Calculated properties

Cr2I2ClBr3, two-dimensional structure by r²SCAN (remark: doubtful) => conduction-band effective mass 4.85 m_e
PbSe [Cmcm], two-dimensional structure, 1L by GLLB-SC => conduction-band effective mass 0.15 m_e
Na2TeO3 [P-3] by DFT-LDA => conduction-band effective mass 1.10 m_e
La3NbO7 [Cmcm] by GGA-PBEsol (remark: doubtful) => conduction-band effective mass 1.44 m_e
BiSbAsPO10 [P1] by GGA-PBE (remark: doubtful) => conduction-band effective mass 0.85 m_e
ScInSiGeO7 [P1] by GGA-PBE => conduction-band effective mass 0.43 m_e
AlInGaAs3 [Cc] by GGA-PBEsol => conduction-band effective mass 0.04 m_e
InGa2Al3As2P4 [Cm] by PBE+D4 => conduction-band effective mass 0.20 m_e
ZrSn3C4 [P-43m] by GGA-PBE => conduction-band effective mass 0.40 m_e
Mg2CdHg3S6 [Cm] by PBEsol+D3(BJ) => conduction-band effective mass 0.08 m_e
Ca10ZnCdO12 [C2/m] by mBJ => conduction-band effective mass 0.63 m_e
Sb2Se3 [Pnma], two-dimensional structure, number of layers: 4 by PBE+D3(BJ) (remark: doubtful) => conduction-band effective mass 0.25 m_e